Computed values

Task: estimate the HSE06 result for potassium hopping between interstitial positions in gallium antimonide (1+ charge state).
Answer: ΔE_m for 3D migration 1.48 eV

Q: What does r2SCAN+U give for Cs3MnF7(100) [P4/mbm, #127] (terminated by Cs over F)?
A: The mean in-plane tensile surface stress is 0.2 N/m.